Calculated properties

We ran r2SCAN with hybrid band edges on amorphous Sr0.6Mg0.4O1 on 4H-SiC (remark: a learned potential made the glass; this method failed a lab check: barrier for electrons) and found that its Ec(insulator) - Ec(semiconductor) is -0.51 eV.